DFT results

orthorhombic CrRuB8 (Fdd2, orthorhombic) by r2SCAN meta-GGA => energy of formation -0.2 eV per atom
orthorhombic ZnBe2S3 (Cmc2_1, orthorhombic) by HSE06 hybrid DFT => energy of formation -1.1 eV per atom
tetragonal Cu4BeZn3 (P4/mmm, tetragonal) by r2SCAN meta-GGA => energy of formation -0.1 eV per atom
cubic Ho4NiGa12 (Im-3m, cubic) by r2SCAN meta-GGA => energy of formation -0.6 eV per atom
hexagonal La3Bi2Te3 (P6_3/mcm, hexagonal) by r2SCAN+rVV10 => energy of formation -1.4 eV per atom
cubic AgSbO3 (silver metaantimonate) (Pn-3, cubic) by r2SCAN meta-GGA => energy of formation -1.1 eV per atom
tetragonal NbSiO4 (I4_1/amd, tetragonal) by r2SCAN meta-GGA => energy of formation -2.8 eV per atom
triclinic Rh2Te5 (P-1, triclinic) by r2SCAN+rVV10 => energy of formation -0.4 eV per atom